DFT results

formula	system	functional	remark	result
clean ruthenium (0001) surface	inhibitor layer of thiophene (bound by thiophene → C4H4S*), 1.57 nm² cell	optB88-vdW//r²SCAN+rVV10	r2SCAN+rVV10 missed its lab check on layers' densities and losses; a denser layer of further products may form	number of molecules per unit area at saturation (until sites run out or further molecules gain over 2.2 eV less than the first) 2.5 molecules per nm²
bare Cu(111)	inhibitor layer of CF3COOH (bound by CF3COOH → C2O2F3* + ½ H2), 1.48 nm² cell	optB88-vdW//r²SCAN+rVV10	r2SCAN+rVV10 missed its lab check on layers' densities and losses	number of molecules per unit area at saturation (until sites run out or further molecules gain over 0.5 eV less than the first) 6.1 molecules per nm²
pristine TiN(100)	inhibitor layer of 1,2-ethanedithiol (bound by ethanedithiol → C2H5S2* + ½ H2), 1.78 nm² cell	rev-vdW-DF2//r²SCAN+rVV10	r2SCAN+rVV10 missed its lab check on layers' densities and losses	number of molecules per unit area at saturation (until sites run out or further molecules gain over 0.9 eV less than the first) 3.4 molecules per nm²
amorphous SiO2 with 4.1 OH per nm²	inhibitor layer of pyrrole (bound by pyrrole + OH* → C4H4N* + H2O), 1.45 nm² cell	rev-vdW-DF2//r²SCAN+rVV10	r2SCAN+rVV10 missed its lab check on layers' densities and losses; one patch of a glass that a learned potential made; the full layer is unfavourable at 200 °C and 100 Pa; the slab has a lower form; this layer may not form	number of molecules per unit area at saturation (until sites run out or further molecules gain over 0.6 eV less than the first) 2.8 molecules per nm²
amorphous Al2O3 with 7.2 OH per nm²	inhibitor layer of pivalic acid (bound by tBuCOOH + OH* → C5H9O2* + H2O), 1.11 nm² cell	optB88-vdW//r²SCAN+rVV10	r2SCAN+rVV10 missed its lab check on layers' densities and losses; one patch of a glass that a learned potential made; the slab has a lower form	number of molecules per unit area at saturation (until sites run out or further molecules gain over 1.0 eV less than the first) 3.6 molecules per nm²
amorphous HfO2 with 6.7 OH per nm²	inhibitor layer of 1-hexyne (bound by BuCCH + OH* → C6H9* + H2O), 1.19 nm² cell	optB88-vdW//r²SCAN+rVV10	r2SCAN+rVV10 missed its lab check on layers' densities and losses; one patch of a glass that a learned potential made; the full layer is unfavourable at 200 °C and 100 Pa	number of molecules per unit area at saturation (until sites run out or further molecules gain over 0.7 eV less than the first) 5.9 molecules per nm²
clean molybdenum (110) surface	inhibitor layer of methanesulfonic acid (bound by MeSO3H → CH3SO3* + ½ H2), 1.54 nm² cell	r²SCAN+rVV10	this method missed its lab check on layers' densities and losses	number of molecules per unit area at saturation (until sites run out or further molecules gain over 2.0 eV less than the first) 5.9 molecules per nm²
clean tungsten (110) surface	inhibitor layer of acetone (bound by acetone → C3H5O* + ½ H2), 1.48 nm² cell	rev-vdW-DF2//r²SCAN+rVV10	r2SCAN+rVV10 missed its lab check on layers' densities and losses	number of molecules per unit area at saturation (until sites run out or further molecules gain over 1.9 eV less than the first) 4.7 molecules per nm²
a-Si3N4 with 4.3 NH2/nm² and 4.3 NH/nm²	inhibitor layer of phenol (bound by phenol → C6H5O* + H*, opening a bond of the surface), 1.16 nm² cell	ωB97M-V//r²SCAN+rVV10	r2SCAN+rVV10 missed its lab check on layers' densities and losses; one patch of a glass that a learned potential made; sensitive to the site; the slab has a lower form	number of molecules per unit area at saturation (until sites run out or further molecules gain over 0.6 eV less than the first) 1.7 molecules per nm²
hydroxylated m-ZrO2(-111) with 4.5 bridging OH/nm²	inhibitor layer of butanethiol (bound by BuSH + OH* → C4H9S* + H2O), 1.33 nm² cell	ωB97M-V//r²SCAN+rVV10	r2SCAN+rVV10 missed its lab check on layers' densities and losses	number of molecules per unit area at saturation (until sites run out or further molecules gain over 0.6 eV less than the first) 3.8 molecules per nm²
clean platinum (111) surface	inhibitor layer of bis(dimethylamino)dimethylsilane (bound by SiMe2(NMe2)2 → SiC6H17N2* + ½ H2), 1.67 nm² cell	r²SCAN+rVV10	this method missed its lab check on layers' densities and losses; another form might fill its gaps	number of molecules per unit area at saturation (until sites run out or further molecules gain over 1.2 eV less than the first) 1.2 molecules per nm²